Computed values

At the DFT (r2SCAN) level, PdGaSb (F-43m) shows a magnetic moment per atom of 0.0 μ_B/atom.

According to DFT (r2SCAN), B1 PbS has a magnetic moment per atom of 0.0 μ_B/atom.

According to DFT (PBE), Ti3IrN (I4/mcm) has a crystallographic density Dx of 8.50 g/cm³, an energy above the lowest-energy combination of other phases of -25 meV per atom, an atomisation energy per atom of 6.86 eV per atom and a N(EF) of 0.44 per eV per atom.

At the DFT (r2SCAN) level, Ca2AlSiH2 (R3m) shows an ω_log (r2SCAN) of 21.3 meV and a λ⟨ω²⟩ (r2SCAN) of 383 meV².

At the hybrid DFT (HSE06) level, PdTeS (Pca2_1) shows a calculated lowest direct bandgap of 1.59 eV.

According to TASK, SrPH (R3m) has a calculated offset of the lowest direct gap above the band gap from the TASK meta-GGA of 0.91 eV.

According to PBEsol with the coupling to phonons, Sc2Ti3CN4 (R-3m) has an electronic specific heat coefficient γ of 8.21 mJ/(mol K²).

At the r2SCAN+rVV10 level, LiSrBi2Br (P4/nmm) shows a ΔHf of -0.7 eV per atom.

At the DFT (r2SCAN) level, Y3Te4 (I-43d) (spin polarisation off) shows a cell volume per atom of 29 A^3/atom.

At the hybrid DFT (HSE06) level, SrPbHf2O6 (Imm2) shows a calculated lowest direct bandgap of 4.85 eV, a crystallographic density Dx of 8.99 g/cm³ and an energy above the lowest-energy combination of other phases of 24 meV per atom.

According to r2SCAN+rVV10, Lu4ReTe2 (I4/mcm) (wavelength: 633, thickness: 10) has a smallest eigenvalue of the plasma frequency tensor of 0.88 eV, a median-to-maximum ratio of the plasma frequencies along the three principal axes of 0.22, a reflectance R at λ = 633 nm of 42 %, a localized surface plasmon resonance quality factor −ε1/ε2 at 633 nm of 0.00, a L* of 69 and an a* (+ red, − green) of 5.

According to r2SCAN, from the optical spectrum, LiPtIn2 (Fm-3m) has an ωp,intra of 7.24 eV.